First-principles data

We ran HSE06 ΔSCF on r2SCAN geometries on a Ga atom (neighbours O at 1.83, 1.92, 1.94 and 1.99 Å; H at 1.70 Å; nearest metal Ga at 2.97 Å; 1.7 Å from the defect) at an O vacancy holding two H (charge 0; as two H on metals; the missing O was bonded to 2 In, 1 Ga and 1 Zn; nearest metals Zn at 2.1 Å, In at 2.2 Å, Ga at 2.3 Å, In at 2.4 Å and In at 3.3 Å) in amorphous oxide with a metal composition of In:Ga:Zn = 1:2:1 (remark: not checked against measurements; a learned potential made the glass) and found that its core-level Ga 2p binding-energy shift (relative to its element's mean in the defect-free film) is -0.39 eV.
We ran HISS on Mo_Si near the amorphous SiO₂/MoS₂ monolayer heterointerface (3.1 Å deep in the a-SiO₂ layer measured from interface 2, bonded to 4 O) (remark: one site in one model; one charge is only metastable; includes a wider rearrangement of the stack; the defect moves or rebonds away from this site; not converged with the cell's size; the same calculation in HSE06 missed its lab check) and found that its transition level above valence band of monolayer MoS2 (0/-1) is 3.40 eV.
We ran r2SCAN on substitutional N on an O site near the amorphous SiO₂/amorphous InGaZnO₄ interface (site in the amorphous SiO₂ film, 1.3 Å off interface 1, bonds to 2 silicon and 1 zinc) (remark: one site in one model; the same calculation in HSE06 missed its lab check) and found that its effective correlation energy U (charge 0) is 1.17 eV.
We ran optB88-vdW//rev-vdW-DF2 on the reaction CH3C* → CH2C* + H* on Al/Ru-terminated RuAl(110) (remark: not checked against measurements) and found that its reaction energy (each species adsorbed separately) is 0.17 eV.
When the F–N complex (FO–NO) in ferroelectric orthorhombic HfO₂ (charge +1, spin 1/2, on the O site with 3 Hf at a mean 2.10 Å and the O site with 3 Hf at a mean 2.10 Å, about C1 symmetry, nucleus: Hf with 5 O at 2.03 to 2.20 Å, 1 N at 2.16 Å and 1 F at 2.34 Å, 2.16 Å from the atom with the most spin) is calculated with PBEsol on HSE06 geometries (remark: the electron may be partly the host's own), the net spin on the atom (in its Voronoi cell) is -0.006 electrons.
When the etch step *Y + *OH + HBr(g) → *Y-Br + H2O(g) (HBr turning OH into H2O; once the site has reacted with 1 HBr) on clean bixbyite Y₂O₃(111) surface (supercell cross-section 1.94 nm²) is calculated with HSE06-D3(BJ)//r2SCAN+rVV10 (remark: not checked against measurements), the activation barrier (from the adsorbed state) is 0.47 eV, the transition-state energy (relative to the separated reactants) is 0.05 eV, the reverse barrier (from the adsorbed products) is 1.25 eV and the overall barrier (largest rise from any state to a later one, desorption included) is 0.62 eV.
We ran PBEsol on HSE06 geometries on Cr on Al's site in wurtzite AlN in P63mc (charge -1, spin 2, about C3v symmetry, nucleus: N with 3 Al at 1.83 to 1.85 Å and 1 Cr at 2.07 Å, 2.07 Å from the atom with the most spin, mean of 3 alike) and found that its isotropic ¹⁴N hyperfine coupling a is -0.68 MHz, its axial ¹⁴N hyperfine coupling b (A∥ = a + 2b) is -0.42 MHz, its quadrupole coupling eQVzz/h of ¹⁴N is 0.43 MHz and its net spin on the atom (in its Voronoi cell) is 0.072 electrons.
When the SiH₃-GeH₃ + OH⁻ + N(CH₃)₄⁺ reaction (aqueous, Si-Ge cleavage, SiGe cluster model) (1 M pre-complexed etchant, +3 explicit H2O, associative route) is calculated with B3LYP-D4/C-PCM (remark: this method missed its lab check; ωB97M-V's barriers for Ge and SiGe are far above those from measured etch rates), the Gibbs energy rise at 25 °C (between the two points that set ωB97M-V's barrier) is 56.4 kJ/mol.
We ran PBEsol on polar orthorhombic (Pca21) Hf₀.₂₅Zr₀.₇₅O₂ with Ba on 3.12% of the cation sites and compensating vacancies on 1.56% of the O sites (fully relaxed, single Zr₂₄Hf₇BaO₆₃ SQS) (remark: not checked against measurements) and found that its lattice constant a is 5.270 Å, its lattice constant b is 5.045 Å and its lattice constant c is 5.091 Å.
When an additional beryllium atom in the amorphous Ru₅₀Zr₅₀ matrix (inserted into the largest voids, then relaxed, average over sites) is calculated with r2SCAN (remark: a learned potential made the glass), the magnetic moment of Be (at the easiest hop's saddle) is 0 μB and the distance from Be to its nearest atom (at the easiest hop's saddle) is 2.20 Å.
When the reactant complex of the gas-phase ligand exchange ScCp2Cl + AlH3 → ScHCpCl + AlH2Cp (singlet) is calculated with r2SCAN-D4//ωB97X-D3(BJ) (remark: not checked against measurements), the enthalpy at 298 K relative to the separated reactants is -161.9 kJ/mol.
When the B–C complex (BSi–CN) in Si₂N₂O in Cmc2₁, orthorhombic (lowest formation energy configuration for each q) is calculated with DD-r2SCAN (remark: not checked against measurements), the relaxation volume (charge -1, Fermi level at the valence band top) is -1.3 Å³ and the relaxation volume (charge -1, Fermi level at the conduction band bottom) is -11.5 Å³.
We ran PBEsol on the band of the C-C stretch of CH bonded to two C and Ru (mixed with the bend of CH bonded to two C and Ru; scissor of CH2 bonded to two C; the higher in wavenumber of 2 such; one mode per cell) at the reacting site after the step Ru(chd)(CO)3 → Ru(chd)(CO)2* + CO (chd = 1,3-cyclohexadiene) on (101) surface of α-cristobalite SiO₂ with 4.9 Q³ silanols/nm² (supercell cross-section 1.6 nm²) (remark: such values missed their lab check in r2SCAN+rVV10; the product may have lower forms) and found that its harmonic wavenumber is 1418 cm-1.
We ran rev-vdW-DF2 on the reaction Al(CH3)3* → Al(CH3)2* + CH3* on Mo(321) precovered with 3.0 (CH3)3CN per nm² (1.67 nm² cell) (remark: this method missed its lab check on clean surfaces' barriers; the layer has a lower arrangement that the search missed; the layer rearranges into a higher form than its reference, and a lower one may exist; the search may have missed a lower arrangement of the layer) and found that its energy of the transition state relative to the gas-phase reactant is -0.95 eV.
We ran r2SCAN on r2SCAN+rVV10 geometries on an O atom (bonded to C, and to Ta of the surface; one of 2 alike) of intact adsorbed CO2 on distorted cubic TaN(100) without adsorbates (θ = 0.65 nm⁻²) (remark: the thin slab distorts; the surface is metastable, as it has a lower form; a bond of the surface opens) and found that its Bader charge of O (ground state) is -1.12 e, its Bader charge of O (with the core hole, counting its charge) is -0.70 e and its adsorbate's gain of Bader electrons with the core hole (which overstates the charge transfer) is 0.70.
When gaseous Mo(EtCp)2H (name: bis(ethylcyclopentadienyl)hydridomolybdenum) is calculated with binary-encounter-Bethe (BEB) theory on G0W0 levels//ωB97X-D3(BJ) (remark: not checked against measurements), the total electron-impact ionization cross section at 50 eV is 43.0 Å², the total electron-impact ionization cross section at 70 eV is 44.6 Å², the total electron-impact ionization cross section at 100 eV is 42.8 Å², the total electron-impact ionization cross section at 200 eV is 33.3 Å², the total electron-impact ionization cross section at 500 eV is 19.3 Å² and the total electron-impact ionization cross section at 1000 eV is 11.6 Å².
When a bilayer of SnSSe (S-Sn-Se from the bottom) on SnS2 in AbC CbA stacking (sites lettered from the bottom, anions in capitals, strained to a common lattice) is calculated with r2SCAN+rVV10 (remark: not checked against measurements), the energy relative to AbC AcB stacking is 76.15 meV per unit cell, the interlayer spacing between the facing atomic planes is 3.782 Å and the electrostatic potential step (vacuum above minus below) is 300.2 mV.
When Ga on Sc's site next to a vacancy of Sc in cubic Sc2O3 in Ia-3 (in the lowest form on its migration path) is calculated with r2SCAN (remark: a rival form or path lies close; not checked against measurements), the relaxation volume (charge -3, Fermi level at the valence band top) is 5.3 Å³ and the relaxation volume (charge -3, Fermi level at the conduction band bottom) is 1.4 Å³.
We ran HSE06 ΔSCF on a Si atom (bonded to 1 H at 1.60 Å and 3 Si at 2.34 Å; bonded to the added H; 8.1 Å into the Si from the interface) at interstitial H (charge +1; 7.0 Å into the Si from the interface) in a stack of SiO₂ film on the Si(001) substrate (remark: atoms' shifts narrowly missed their lab check; one small model of the interface; the frozen core made Si's shifts 12% too large in test molecules) and found that its core-level Si 2p binding-energy shift (relative to the same atom without the defect) is 1.12 eV.
We ran r2SCAN+rVV10 on the reaction Si-C + CH3OH → Si-OCH3 + H-C of one molecule with one Si-C bond in non-crystalline SiBCN with 8 atom % H (represented by Si₂₈B₂₄N₅₄C₈H₁₀) (lowest obtained in a survey of bonds of the same type) (remark: this method missed its lab check on reaction energies; the glass is a bond-switching model; this glass's gap and easiest reactions may be those of defects; the attacked bond doesn't fully break) and found that its reaction energy (from the free gas and the empty glass, negative if favourable) is -3.07 eV.
When the reaction Al-O + H2 → Al-H + H-O of one molecule with one Al-O bond in Al₃O₃N (amorphous) (at one 1.78 Å bond picked for a low product, with the attacked Al bonded to 4 O and 1 N, and the leaving O to 3 Al at angles of 131° and 134° to the bond) is calculated with r2SCAN+rVV10 (remark: this method missed its lab check on reaction energies; a learned potential made the glass; other bonds change too; the search is unsure in glasses with a metal; the attacked bond doesn't fully break), the free energy of reaction (each gas at 1 bar, 25 °C) is 0.84 eV, the free energy of reaction (each gas at 1 bar, 400 °C) is 1.35 eV and the free energy of reaction (each gas at 1 bar, 900 °C) is 2.04 eV.
When the reaction Sn-O + H2O → Sn-OH + H-O of one molecule with one Sn-O bond in SnO₂ (amorphous) (before reaction, molecule adjacent to a single bond of length 1.93 Å selected for low TS energy, target Sn bound to 5 O, departing O bound to 2 Sn with a bond angle of 128°) is calculated with r2SCAN+rVV10 (remark: a learned potential made the glass), the Bader charge of the attacked Sn is 2.59 e, the Bader charge of the leaving O is -1.28 e, the Bader charge of the molecule's O is -1.34 e and the Bader charge of the transferred H is 0.65 e.
We ran PBEsol on HSE06 geometries on the Hf–Li complex (HfIn–LiZn) in InGaZnO₄ in P2/m, monoclinic (Ga and Zn ordered in rows, charge +1, spin 1/2, on the In site with 6 O at a mean 2.19 Å, about C1 symmetry, nucleus: Zn with 4 O at 1.93 to 1.98 Å, 2.52 Å from the atom with the most spin) (remark: the isotropic part lacks core polarization) and found that its isotropic ⁶⁷Zn hyperfine coupling a is -11.1 MHz and its axial ⁶⁷Zn hyperfine coupling b (A∥ = a + 2b) is 3.41 MHz.
We ran LAK on r2SCAN geometries on a Zn atom (bonded to 4 O; 3.02 Å from the defect) at an O vacancy holding one H (charge -1; as H on metal; the missing O was bonded to 4 In; nearest metals In at 1.5 Å, In at 2.1 Å, In at 2.2 Å, In at 2.5 Å and Zn at 3.7 Å) in amorphous oxide with a metal composition of In:Ga:Zn = 5:1:6 (remark: such values missed their lab check; a learned potential made the glass; it may ionize in a larger cell; metals trap two of the electrons, and in HSE06 such forms are almost never as stable as charge +1) and found that its quadrupole coupling C_Q of ⁶⁷Zn is 19.9 MHz.